DFT results

Within HSE12s, an orthorhombic Au1 P1 Sr1(100) slab in Cmc2_1, no. 36 (film 12.0 angstroms in thickness) (remark: doubtful: it includes the strain energy of another functional's geometry) is found to have a specific surface energy of 0.40 J m⁻².
Within DFT-PBEsol, the (010) surface of RuCo2Ni2Al5 in Amm2 (8.0 Å film) is found to have a density of states within about 0.2 eV of the Fermi energy of 0.666 states/eV per atom, a max. atomic spin moment ms of 0.000 μ_B and a spin polarization near EF of -2.20 %.
Within DFT-HSE06, the (110) surface of Ge2Si3 in C2/c (9.3 Å film, hydrogen-capped) is found to have a calculated bandgap of 1.97 eV.
Within HSE12, a sheet of YAsS4 in P-1 (2 layers) is found to have a calculated bandgap of 3.00 eV.
Within SevenNet-0 (machine-learned potential), RhAg2F8 in C2/m (remark: without LO-TO splitting) is found to have a highest Γ-point phonon frequency of 571 cm^-1.
A neutral Nb vacancy defect in tetragonal Nb1 O6 Ta2 in P4_2/mnm, no. 136 (36-atom supercell) was studied in WC, where its density of states within about 0.4 eV of the Fermi energy equals 0.221 states/eV per atom.
Within PET-MAD-S 1.6+D3(BJ) (machine-learned potential), triclinic Al4 Cu4 S4 Se1 Te3 in P1, no. 1 is found to have a compression modulus of 70 GPa.
an orthorhombic Cd1 Hg2 Se1 Te2(010) slab in Cmc2_1, no. 36 (film 11.7 angstroms in thickness) was studied in DFT-PBEsol, where its specific surface energy equals 0.19 J m⁻².